Calculated properties

Compound, Symmetry, Theory, Remark, Heat of formation [eV/atom]
As2 Mo1 Sc6, P-62m, DFT-PBEsol, -, -0.69
Si8C2SnGe5, Fmm2, hybrid DFT (HSE06), doubtful: it includes the strain energy of another functional's geometry, 0.33
H1 La1 S2, P21/m, optB88-vdW, -, -1.62
CaNiIn2, Cmcm, r2SCAN+rVV10, doubtful: it includes the strain energy of another functional's geometry, -0.44
Al2 As5 Ga1 In3 P1, Cm, DFT (r2SCAN), -, -0.48
L12-ordered CrPt3, -, SevenNet-0 (machine-learned potential), -, -0.25
Ni4 Pt8 Ta1 V3, I222, r2SCAN+rVV10, doubtful: it includes the strain energy of another functional's geometry, -0.48
Ba1 In1 Mg1 Sr1, F-43m, vdW-DF, doubtful: it includes the strain energy of another functional's geometry, -0.38